DFT results

CH3C(CH2)CH2* → CH3C(CH)CH2* + H* on Al/Sc-terminated Al3Sc(111) was studied in harmonic transition-state theory on RPBE//rev-vdW-DF2, where its log10 of the forward rate constant in s⁻¹ (200 °C) equals 3.5, its log10 of the forward rate constant in s⁻¹ (300 °C) equals 5.1, its log10 of the forward rate constant in s⁻¹ (400 °C) equals 6.2 and its log10 of the backward rate constant in s⁻¹ (300 °C, per site at unit coverages) equals 3.3.